Calculated properties

surface reaction [Ir(CH3C(O)CHC(CH2)O)(acac)]_ad → [Ir(acac)]_ad + [CH3C(O)CHC(CH2)O]_ad on the (100) facet of Ir, acac: acetylacetonate by RPBE//rev-vdW-DF2 (remark: this method puts whole depositions too far uphill) → energy of reaction with all species adsorbed separately -0.10 eV